First-principles data

1. KNaNpBr6 [P-31c]: r2SCAN+U band centre from the valence band top (filled shells, Br 4p) -1.14 eV
2. YCe2Tl3S6 [#12]: r2SCAN+rVV10 mean Bader basin volume (Tl) 30.5 Å³, mean Bader basin volume (Ce) 20.4 Å³, mean Bader basin volume (Y) 14.7 Å³, mean Bader basin volume (S) 30.2 Å³